Computed values

GaAs(100)-(2×2), ending in As dimers with one H each, C atom (in C5H16NSi, which has no bond to the surface; bonded to 3 H and N; one of 2 alike) of reacted SiMe3(NMe2) (turned into C5H16NSi (with H from the slab, with no bond to the surface)), surface concentration Γ = 0.78 nm⁻² | r2SCAN+rVV10 (remark: other products may be lower) | interatomic distance between bonded C and H atoms 1.09 angstrom | interatomic distance between bonded C and N atoms 1.48 angstrom | perpendicular height above the outermost heavy atom of the adsorbate-free substrate 2.3 angstrom
bare cubic TaN(100), distorted, C atom (bonded to 3 H and N; one of 2 alike) of intact adsorbed HNMe2, coverage 0.65 per nm² | r2SCAN+rVV10 (remark: the thin slab distorts; the surface is metastable, as it has a lower form) | interatomic distance between bonded C and H atoms 1.09 angstrom | interatomic distance between bonded C and N atoms 1.47 angstrom | perpendicular height above the outermost heavy atom of the adsorbate-free substrate 2.3 angstrom
pristine Mo(110), C atom (bonded to 2 H and 2 C; C-C 1.53 to 1.54 Å) of intact adsorbed BuPO3H2, surface concentration Γ = 0.65 nm⁻² | r2SCAN+rVV10 | interatomic distance between bonded C and H atoms 1.09 angstrom | perpendicular height above the outermost heavy atom of the adsorbate-free substrate 4.6 angstrom
pristine Cu(111), C atom (in C4H10AlO; bonded to H, O and 2 C) of the adsorbed product of the step AlMe2(OiPr) → AlMe(OiPr)* + Me*, surface concentration Γ = 1.14 nm⁻² | r2SCAN+rVV10 (remark: the product may have lower forms) | interatomic distance between bonded C and H atoms 1.10 angstrom | interatomic distance between bonded C and O atoms 1.44 angstrom | shortest C-C bond distance 1.51 angstrom | max. C-C bond distance 1.52 angstrom | perpendicular height above the outermost heavy atom of the adsorbate-free substrate 3.4 angstrom
clean monoclinic HfO2(001) slab, C atom (in C6H15O3Si; bonded to 2 H, O and C; C-O 1.45 Å, C-C 1.51 Å; one of 2 alike) of reacted Si(OEt)4 (split into C6H15O3Si (on Hf and O) and C2H5O (on Hf)), surface concentration Γ = 0.95 nm⁻² | r2SCAN+rVV10 (remark: the surface is metastable, as it has a lower form; other products may be lower) | interatomic distance between bonded C and H atoms 1.09 angstrom | perpendicular height above the outermost heavy atom of the adsorbate-free substrate 2.4 angstrom
Ru(0001), with a quarter layer of O in hcp hollows (2×2), C atom (bonded to 3 H and C; one of 3 alike) of intact adsorbed (3-aminopropyl)triethoxysilane, coverage 0.57 per nm² | r2SCAN+rVV10 | interatomic distance between bonded C and H atoms 1.09 angstrom | C–C bond length 1.51 angstrom | perpendicular height above the outermost heavy atom of the adsorbate-free substrate 5.0 angstrom
hydroxylated hexagonal La2O3(0001) (10.0 OH/nm²), C atom (in C2H6Al; bonded to 3 H and Al; one of 2 alike) of the adsorbed product of the step O-H* + AlMe3 → O-AlMe2* + CH4, surface concentration Γ = 0.83 nm⁻² | r2SCAN+rVV10 (remark: one of several forms of this termination; the surface is metastable, as it has a lower form; the product may have lower forms) | interatomic distance between bonded C and H atoms 1.10 angstrom | interatomic distance between bonded C and Al atoms 1.99 angstrom | perpendicular height above the outermost heavy atom of the adsorbate-free substrate 2.3 angstrom
amorphous Al2O3 bearing 7.2 OH groups per square nanometer, C atom (bonded to 2 H, N and C; one of 8 alike) of intact adsorbed Hf(NEt2)4, surface concentration Γ = 0.45 nm⁻² | r2SCAN+rVV10 (remark: one small patch, and a learned potential made the glass; the surface is metastable, as it has a lower form; at best metastable, as a reacted form is lower) | interatomic distance between bonded C and H atoms 1.10 angstrom | interatomic distance between bonded C and N atoms 1.46 angstrom | C–C bond length 1.52 angstrom | perpendicular height above the outermost heavy atom of the adsorbate-free substrate 2.5 angstrom
bare 4H-SiC(11-20), C atom (bonded to 3 H and N; the higher in binding energy of 2 such) of intact adsorbed SiMe3(NMe2), coverage 0.93 per nm² | r2SCAN+rVV10 (remark: at best metastable, as a reacted form is lower) | interatomic distance between bonded C and H atoms 1.09 angstrom | interatomic distance between bonded C and N atoms 1.50 angstrom | perpendicular height above the outermost heavy atom of the adsorbate-free substrate 2.3 angstrom
clean (010) surface of β-Ga2O3, C atom (in C4H12NSi; bonded to 3 H and N; 2.5 Å above the adsorbate-free surface's top heavy atom) of reacted SiMe2(NMe2)2 (split into C4H12NSi (on Ga and O) and C2H6N (on Ga)), surface concentration Γ = 0.73 nm⁻² | r2SCAN+rVV10 (remark: the surface is metastable, as it has a lower form; other products may be lower) | interatomic distance between bonded C and H atoms 1.09 angstrom | interatomic distance between bonded C and N atoms 1.49 angstrom
pristine Pd(111), C atom (bonded to H, 2 C and Hf; one of 5 alike) of intact adsorbed HfCp(NMe2)3, surface concentration Γ = 0.95 nm⁻² | r2SCAN+rVV10 | interatomic distance between bonded C and H atoms 1.08 angstrom | shortest C-C bond distance 1.41 angstrom | max. C-C bond distance 1.42 angstrom | interatomic distance between bonded C and Hf atoms 2.58 angstrom | perpendicular height above the outermost heavy atom of the adsorbate-free substrate 5.1 angstrom
clean (0001) surface of β-Si3N4, C atom (bonded to H, 2 C and Pt; one of 2 alike) of intact adsorbed Pt(MeCp)Me3, surface concentration Γ = 0.67 nm⁻² | r2SCAN+rVV10 (remark: the surface is metastable, as it has a lower form; partly dissociated, with a bond stretched by over 18%; at best metastable, as a reacted form is lower) | interatomic distance between bonded C and H atoms 1.08 angstrom | shortest C-C bond distance 1.37 angstrom | max. C-C bond distance 1.49 angstrom | interatomic distance between bonded C and Pt atoms 2.51 angstrom | perpendicular height above the outermost heavy atom of the adsorbate-free substrate 2.0 angstrom